Computed values

additional H adatom on Ru(0001) already carrying 10.1 H atoms/nm², lateral cell area: 1.59 nm²; rev-vdW-DF2 (remark: the search may have missed a lower arrangement of the layer); closest H(ads)–Ru(surf) contact: 1.86 angstrom